Task: estimate the B3LYP-D4/C-PCM with no outer waters result for [WO(C2H2O3)(OH)2(H2O)]⁰(aq) (distorted octahedral, singlet, ligand bound by 1 alcohol O and 1 carboxyl O; ligand, in any protonation state: glycolate).
Answer: bond length from W to the ligand's alcohol O 1.919 Å, W–O(carboxyl) distance 2.063 Å, W–O(oxido) bond length 1.714 Å, W–O(hydroxo) bond length 1.897 Å and W–O distance to the aqua ligand 2.384 Å